Simulation summary

DFT-r2SCAN run on Zr-doped wurtzite AlN with Zr on 6.25% of cation sites and charge-compensating vacancies on 2.08% of cation sites, (0001) film at +1% biaxial strain, one quasi-random Al44Zr3N48 cell (remark: the same calculation in r2SCAN+rVV10 missed its lab check) finished: optical permittivity perpendicular to c = 4.46, optical permittivity along c = 4.66
DFT (LDA) run on wurtzite Zn0.67Mg0.33O with Y on 8.33% of the cation sites and compensating vacancies on 4.17% of the cation sites, stress-free, one quasi-random Zn26Mg16Y4O48 cell (remark: the same calculation in r2SCAN+rVV10 missed its lab check) finished: optical permittivity perpendicular to c = 3.93, optical permittivity along c = 4.03
DFT-HSE06 run on Ga and Y co-doped wurtzite AlN (12.5% and 12.5% of cation sites, respectively), stress-free, one quasi-random Al36Ga6Y6N48 cell (remark: the same calculation in r2SCAN+rVV10 missed its lab check) finished: optical permittivity perpendicular to c = 4.59, optical permittivity along c = 4.72
DFT-PBEsol run on wurtzite Al0.83Sc0.17N with Y on 12.5% of the cation sites, stress-free, one quasi-random Al34Sc8Y6N48 cell (remark: the same calculation in r2SCAN+rVV10 missed its lab check) finished: optical permittivity perpendicular to c = 5.40, optical permittivity along c = 5.66
r2SCAN+rVV10 run on Al-doped wurtzite ZnO with Al on 12.5% of cation sites and charge-compensating vacancies on 6.25% of cation sites, stress-free, one quasi-random Zn39Al6O48 cell (remark: this method missed its lab check) finished: optical permittivity perpendicular to c = 3.90, optical permittivity along c = 3.97
r2SCAN+rVV10 run on Ca and Ti co-doped wurtzite GaN (16.7% and 16.7% of cation sites, respectively), (0001) film at 0% biaxial strain, one quasi-random Ga32Ca8Ti8N48 cell (remark: this method missed its lab check) finished: optical permittivity perpendicular to c = 6.03, optical permittivity along c = 6.17
DFT (LDA) run on Zn and Zr co-doped wurtzite AlN (16.7% and 16.7% of cation sites, respectively), stress-free, one quasi-random Al32Zn8Zr8N48 cell (remark: the same calculation in r2SCAN+rVV10 missed its lab check) finished: optical permittivity perpendicular to c = 5.68, optical permittivity along c = 5.90
DFT-PBEsol run on wurtzite AlN with Mg on 4.17% of the cation sites and V on 2.08% of the cation sites, stress-free, one quasi-random Al45Mg2VN48 cell (remark: the same calculation in r2SCAN+rVV10 missed its lab check) finished: optical permittivity perpendicular to c = 4.76, optical permittivity along c = 5.06
DFT-r2SCAN run on wurtzite Al0.83Sc0.17N with In on 12.5% of the cation sites, stress-free, one quasi-random Al34Sc8In6N48 cell (remark: the same calculation in r2SCAN+rVV10 missed its lab check) finished: optical permittivity perpendicular to c = 4.86, optical permittivity along c = 5.07
DFT (LDA) run on wurtzite AlN with Sr on 12.5% of the cation sites and Zr on 12.5% of the cation sites, stress-free, one quasi-random Al36Sr6Zr6N48 cell (remark: the same calculation in r2SCAN+rVV10 missed its lab check) finished: optical permittivity perpendicular to c = 5.51, optical permittivity along c = 5.70
DFT (LDA) run on wurtzite Al0.67Sc0.33N with B on 16.7% of the cation sites, stress-free, one quasi-random Al24Sc16B8N48 cell (remark: the same calculation in r2SCAN+rVV10 missed its lab check) finished: optical permittivity perpendicular to c = 5.79, optical permittivity along c = 5.93
DFT (LDA) run on wurtzite GaN with Sc on 50% of the cation sites, (0001) film at -3% biaxial strain, one quasi-random Ga24Sc24N48 cell (remark: the same calculation in r2SCAN+rVV10 missed its lab check) finished: optical permittivity perpendicular to c = 6.28, optical permittivity along c = 6.52
DFT-PBEsol run on wurtzite ZnO with Li on 4.17% of the cation sites and Sc on 4.17% of the cation sites, stress-free, one quasi-random Zn44Li2Sc2O48 cell (remark: the same calculation in r2SCAN+rVV10 missed its lab check) finished: optical permittivity perpendicular to c = 4.86, optical permittivity along c = 4.94
DFT-r2SCAN run on Mg and Zr co-doped wurtzite GaN (16.7% and 16.7% of cation sites, respectively), (0001) film at +2% biaxial strain, one quasi-random Ga32Mg8Zr8N48 cell (remark: the same calculation in r2SCAN+rVV10 missed its lab check) finished: optical permittivity perpendicular to c = 5.83, optical permittivity along c = 5.94
DFT-r2SCAN run on wurtzite AlN with Mg on 16.7% of the cation sites and Zr on 16.7% of the cation sites, (0001) film at +3% biaxial strain, one quasi-random Al32Mg8Zr8N48 cell (remark: the same calculation in r2SCAN+rVV10 missed its lab check) finished: optical permittivity perpendicular to c = 4.97, optical permittivity along c = 5.21
DFT-PBEsol run on wz-Al0.67Sc0.33N with a cation-site B concentration of 16.7%, (0001) film at +1% biaxial strain, one quasi-random Al24Sc16B8N48 cell (remark: the same calculation in r2SCAN+rVV10 missed its lab check) finished: optical permittivity perpendicular to c = 5.81, optical permittivity along c = 5.99